DFT results

Within transition-state theory on optB88-vdW//r²SCAN+rVV10, bis(2,4-dimethylpentadienyl)ruthenium adsorbed on a-Si₃N₄ surface bearing 4.3 NH₂ groups and 4.3 NH groups per nm² (1.16 nm² supercell, gas pressure 10 Pa) (remark: not checked against measurements; one patch of a glass that a learned potential made; the slab has a lower form) is found to have a log10 of the equilibrium fractional coverage by the intact molecule, ignoring reactions (250 °C) of -4.8.
The reaction OH* + Hhfac → hfac* + H2O (Hhfac = hexafluoroacetylacetone (enol)) on a-SiO₂ slab with 4.1 surface OH per nm² (supercell area of 1.45 nm²) was studied in rev-vdW-DF2//r²SCAN+rVV10 (remark: r2SCAN+rVV10 missed its lab check on barriers; one patch of a glass that a learned potential made; the slab has a lower form), where its activation barrier (from the adsorbed state) equals 1.18 eV and its transition-state energy (relative to the separated reactants) equals 0.39 eV.
Within PBEsol, the nonpolar Pbcn phase of HfO₂ with 6.25% of the cations replaced by Al, 3.12% by Ce and 1.56% of the O atoms removed for charge neutrality (σ = 0, single SQS configuration, Hf₂₉Al₂CeO₆₃) (remark: not checked against measurements) is found to have an energy relative to the polar Pca21 phase of 51.3 meV per formula unit.
Within BEEF-vdW on rev-vdW-DF2 geometries, an ordered monolayer of the carboxylic acid C11H5F17O2 (R-COOH → RCOO* + ½ H2, R = 1H,1H,2H,2H-perfluorodecyl) on clean W(110) single-crystal surface (molecular coverage 2.36 nm⁻², 1 per periodic cell) (remark: this kind of calculation missed its lab check; such changes were mostly too negative) is found to have a change in work function on coating of -1.30 eV.
Zn replacing C in 4H-silicon carbide (4H, C(h) site, charge state +1, 3 unpaired electrons, free-carrier scattering neglected, directionally averaged) was studied in PBEsol (partly with r²SCAN force constants) + T-matrix and Boltzmann transport (remark: the same calculation in r2SCAN missed its lab check on dopants that give free carriers; the defect's scattering is probably a little low; leaves out scattering by the defect's spin or reorientation; rough, as it's largely extrapolated to long waves; from a small supercell, whose images affect the defect strongly), where its lattice thermal conductivity at 300 K (1e21 defects/cm³) equals 57.1 W/(m K).
Within RPBE on r²SCAN+rVV10 geometries, one Mn atom on free-standing monolayer h-BN with a single B vacancy, at 6% biaxial tension (remark: not checked against measurements) is found to have a barrier to pass through the sheet from where it lands of 0.03 eV.
IrCl(CO)₃ + Si₂H₆ → Ir(SiH₃)(CO)₃ + SiH₃Cl (silylation, gas phase) was studied in PBE0-D3(BJ)//ωB97X-D3(BJ) (remark: not checked against measurements), where its reaction enthalpy at 298 K equals -53.3 kJ/mol.
Within r²SCAN+rVV10, a 6-atom Ta cluster on bare tetragonal W2N(001), of the β-Mo2N type (unreacted with the surface) (remark: this method missed its lab check; a larger cell may hold a lower, longer shape; rests on an intact structure that is metastable against reacting with the surface; the slab's magnetism may be an artefact; the surface is metastable, as it has a lower form) is found to have an energy of the heaped or upright form less the flat-lying form of 0.69 eV.
a polar orthorhombic ZrO₂(111) thin film (space group Pca2_1) with nitrogen-terminated VN(111) top and bottom electrodes shorted together (6 cation layers, rock-salt VN strained to match the film, abrupt interfaces, single domain, polarization referenced to cubic fluorite) was studied in RPBE on r²SCAN+rVV10 geometries (remark: not checked against measurements; the electrode is strained by up to 6.5%; an electrode reconstructed), where its out-of-plane electric field in the film (negative if it opposes the polarization) equals 2.3 MV/cm.
the aqueous conversion of [Fe(C4H4O6)(H2O)3] (octahedral, quintet, ligand bound by 1 alcohol OH and 2 carboxyl O, protonated at alcohol O and coordinated alcohol O) to [Fe(C4H4O6)(H2O)4] (octahedral, quintet, ligand bound by 2 carboxyl O, protonated at alcohol O ×2) (balanced by liquid water; ligand, in any protonation state: L-tartrate) was studied in LC-ωPBE-D3(BJ)/SMD//B3LYP-D4 with no outer waters (remark: not checked against measurements), where its standard Gibbs energy change at 25 °C equals 16.3 kJ/mol.
the gas-phase dissociation Hf(vinyl)Cl3 → HfCl3 + C2H3 was studied in CCSD(T)//ωB97X-D3(BJ) (remark: not checked against measurements), where its bond dissociation energy at 0 K equals 3.71 eV.
the reaction CH3C(C)C(CH)CH2* → CH3C(C)C(C)CH2* + H* on Ru(10-15) was studied in optB88-vdW//rev-vdW-DF2 (remark: not checked against measurements), where its reaction energy (each species adsorbed separately) equals -0.86 eV.